formula  symmetry  system  functional  remark  result
A-lanthana  -  C at the La position (C(La))  HSE  C_La can rearrange into a lower defect; shallow levels aren't counted  most positive stable net charge 4 e
rhombohedral ordered Ga₀.₅Al₀.₅Sb  R3m  H at an interstitial site (Hᵢ), under the most favorable growth conditions for the defect  r2SCAN+rVV10 with HSE06 band edges  -  defect formation energy of the +1 charge state for EF at the valence band edge 1.53 eV; defect formation energy of the -1 charge state for EF at the valence band edge 2.34 eV
cubic titanium orthosilicate  F4̄3m  Al at the Ti position (Al(Ti))  r2SCAN with HSE06 band edges  further charges may be stable  (0/-) level relative to the valence band maximum 2.13 eV; (0/-) level's depth below the conduction band minimum 3.73 eV
rutile titanium dioxide  P4₂/mnm  Al at an interstitial site (Alᵢ)  r2SCAN with HSE06 band edges  further charges may be stable  emission linewidth at 300 K for hole capture by the +2 charge state 0.58 eV
gillespite II (BaFeSi₄O₁₀)  -  (001) surface plane, Ba termination above 2 O  r2SCAN+U  -  surface energy σ 0.5 J m⁻²
orthorhombic Cd₂ZnS₃  Imm2  Zn vacancy (V(Zn))  r2SCAN with HSE06 band edges  further charges may be stable  number of unpaired electrons in the +2 charge state 0.00; number of unpaired electrons in the -1 charge state 1; number of unpaired electrons in the -2 charge state 0.00
monoclinic bismuth telluride  C2/m  Bi vacancy (V(Bi)), atomic position 4i: 0.02, 0, 0.29  r2SCAN+rVV10 with HSE06 band edges  -  (+/-) level relative to the valence band maximum 0.39 eV; (+/-) level's depth below the conduction band minimum 0.15 eV; (-/3-) level relative to the valence band maximum 0.44 eV; (-/3-) level's depth below the conduction band minimum 0.10 eV
orthorhombic ordered Hg₀.₅Zn₀.₅S  Pmn2₁  Li at the Hg position (Li(Hg)), under the most favorable growth conditions for the defect  r2SCAN with HSE06 band edges  -  defect formation energy of the +1 charge state for EF at the valence band edge 1.22 eV; defect formation energy of the 0 charge state for EF at the valence band edge 0.71 eV; defect formation energy of the -1 charge state for EF at the valence band edge 0.74 eV
monoclinic silicon arsenide  C2/m  C at the As position (C(As)), 4i site at (0.33, 0, 0.33), under the growth conditions most favorable for the defect  r2SCAN+rVV10 with HSE06 band edges  -  defect formation energy E^f for a mid-gap Fermi level 1.82 eV
DyBi2O4I  P4/mmm  Bi on Dy's site  r2SCAN with HSE06 band edges  further charges may be stable  unpaired electron count excluding 4f shells at charge +2 0.00; unpaired electron count excluding 4f shells at charge +1 1; unpaired electron count excluding 4f shells at charge 0 0.00
tetragonal Ti₂Rh  I4/mmm  (101) surface plane, Ti termination above Rh  r²SCAN  -  out-of-plane displacement of outer titanium atoms (positive away from the slab centre) -0.08 Å
orthorhombic Sc₂RhCuGa₄  Amm2  (102) surface plane, a half-occupied layer of Sc termination above Sc and 2 Ga  r²SCAN  -  work function Φ 3.2 eV